Crystal & Symmetry & Theory & Calculated band gap [eV] \\
\hline
Al3CuAg & P3m1 & PBEsol & 0.00 \\
HfAl2PbO6 & I-42m & HSE06@PBE & 3.74 \\